Simulation summary

At the DFT-LDA level, a (1 0 0) slab of Ca$_6$AgGa$_5$ in Cmmm (d$_{slab}$ = 7.7 Å) (remark: doubtful: it includes the strain energy of another functional's geometry) shows a surface energy per unit area of 0.89 J/m^2.
According to r²SCAN+rVV10, Li$_{\mathrm{Sn}}$ in 1T-SnS$_2$ (doped with 11.1% lithium) has a lattice parameter along the a axis of 3.697 Å, a c of 5.520 Å, a mean dopant-site bond length (CN = 6) of 2.606 Å and a lattice volume change on a per-atom basis of -5.652 %.